Computed values

formula  case  theory  remark  result
Zn-precovered Ir(111) (15.5 × 10¹⁴ Zn cm⁻²): H2* → 2 H*  A = 1.03 nm²  harmonic transition-state theory on r2SCAN+rVV10//rev-vdW-DF2  the same calculation in rev-vdW-DF2 missed its lab check on clean surfaces' barriers; only an estimate, as no saddle converged  log10 of the forward rate coefficient in s⁻¹ at 200 °C -3.0; log10 of the forward rate coefficient in s⁻¹ at 300 °C -0.8; log10 of the forward rate coefficient in s⁻¹ at 400 °C 0.8; base-10 logarithm of the per-site reverse rate constant in s⁻¹ at 300 °C and unit coverages 6.7; log10 of the fraction of gas-phase collisions with the surface that lead to reaction at 300 °C -12.1
reaction Ni(CH2CHCH2)(Cp)* → Ni(cyclo[CCHCHCHCH])(CH2CHCH2)* + H* on Al/Ni-terminated NiAl(110) precovered with 12.8 Al per nm²  A = 0.94 nm²  harmonic transition-state theory on r2SCAN+rVV10//rev-vdW-DF2  the same calculation in rev-vdW-DF2 missed its lab check on clean surfaces' barriers  log10 of the forward rate coefficient in s⁻¹ at 200 °C 2.4; log10 of the forward rate coefficient in s⁻¹ at 300 °C 4.2; log10 of the forward rate coefficient in s⁻¹ at 400 °C 5.5; log10 of the fraction of gas-phase collisions with the surface that lead to reaction at 300 °C -6.7
dissociation of adsorbed NiI2 into adsorbed NiI and I on the Ni/Si-terminated NiSi(111) surface  -  harmonic transition-state theory on rev-vdW-DF2  this method missed its lab check on barriers  log10 of the forward rate coefficient in s⁻¹ at 200 °C 11.6; log10 of the forward rate coefficient in s⁻¹ at 300 °C 11.8; log10 of the forward rate coefficient in s⁻¹ at 400 °C 11.8; base-10 logarithm of the per-site reverse rate constant in s⁻¹ at 300 °C and unit coverages 6.8
the reaction Ir(cyclo[CH2CH2CHCHCH2CHCHCH])(EtCp)* → Ir(EtCp)* + cyclo[CH2CH2CHCHCH2CHCHCH]* on Al/Ir-terminated IrAl(110)  -  harmonic transition-state theory on optB88-vdW//rev-vdW-DF2  the same calculation in rev-vdW-DF2 missed its lab check on barriers  log10 of the forward rate coefficient in s⁻¹ at 200 °C 4.5; log10 of the forward rate coefficient in s⁻¹ at 300 °C 6.0; log10 of the forward rate coefficient in s⁻¹ at 400 °C 7.1; base-10 logarithm of the per-site reverse rate constant in s⁻¹ at 300 °C and unit coverages 1.4